DFT results

With HSE06, we obtain for Hf4CO [Pmm2] (remark: doubtful: it includes the strain energy of another functional's geometry) a total energy with respect to the I41md-ordered phase of 10.14 meV atom⁻¹.